Computed values

DFT-r2SCAN predicts that SnCeS$_{4}$ [P4/mmm, no. 123] (remark: doubtful: the cell and its end members may not have kept one structure) has a formation energy referenced to the Fm-3m phases of CeS$_{2}$ and SnS$_{2}$ of 19.58 meV atom⁻¹.